Simulation summary

Calculations on the (10-10) face of WZ indium phosphide (7.2 Å thick film) with PBE yield a valence band maximum below the vacuum level of 5.4 eV. As measured, InP (phase not stated) has an ionisation energy of 5.69 eV (photothreshold). Calculations on a two-dimensional (2D) nanosheet of MnBi2Se2Te2 (space group R-3m, #166) (2-layer) with LDA yield a valence band maximum below the vacuum level of 4.8 eV. Calculations on a two-dimensional (2D) nanosheet of ScCl3 (scandium chloride) (space group R-3, #148) (3-layer) with PBE+D3(BJ) yield a valence band maximum below the vacuum level of 8.1 eV. With RPBE, we obtain for the (10-10) face of Zn3SSe2 (space group P6_3mc, #186) (3.4 Å thick film) a valence band maximum below the vacuum level of 5.7 eV. With LDA, we obtain for the (11-20) face of 15R-zinc sulfide (5.8 Å thick film) a valence band maximum below the vacuum level of 6.2 eV. When ZnS (phase not stated) is measured, the ionisation energy is 7.5 eV (photothreshold). With PBE, we obtain for the (110) surface of zinc-blende GaAs (space group F-43m) (8.2 Å film) a valence band maximum below the vacuum level of 5.0 eV. Experimentally, the (110) surface of GaAs (F-43m) has an ionisation energy of 5.47 eV (single crystal, (110) face, cleaved surface, photoelectric yield spectra). Calculations on a sheet of GeSi3H with r²SCAN yield a valence band maximum below the vacuum level of 4.6 eV. With PBEsol, we obtain for a sheet of Ga6TeSe5 (remark: doubtful) a valence band maximum below the vacuum level of 5.7 eV.